Calculated properties

Within PBE, rhombohedral Ba<sub>3</sub>W<sub>2</sub>O<sub>8</sub> (space group R-3m, rhombohedral) (remark: doubtful) is found to have a DOS near E<sub>F</sub> (about ±0.4 eV) of 0.596 states/eV per atom.
orthorhombic SrMnCO<sub>2</sub> (space group Pmmm, orthorhombic) (uniaxially strained by +2% along [100]) was studied in PBE, where its DOS near E<sub>F</sub> (about ±0.4 eV) equals 0.317 states/eV per atom and its largest single-site spin moment (m<sub>max</sub>) equals 1.890 μB.
Within rSCAN, orthorhombic Lu<sub>2</sub>CoRu<sub>5</sub>B<sub>4</sub> (space group Cmmm, orthorhombic) ((010) plane strained biaxially by +2%) is found to have a DOS near E<sub>F</sub> (about ±0.4 eV) of 0.634 states/eV per atom, an elastic strain energy of 11.00 meV/atom and an avg. in-plane stress (+ = tension) of 7.118 GPa.
Within GFN1-xTB (tight binding), Ge3Si2C (space group Cm) (+3% shear strain between [001] and [010]) (remark: doubtful: the cells may differ in a second way, such as a distortion that only some of them made, so their differences needn't come from the stated change) is found to have a DOS near E<sub>F</sub> (about ±0.4 eV) of 0.111 states/eV per atom and an elastic strain energy of 1.071 meV/atom.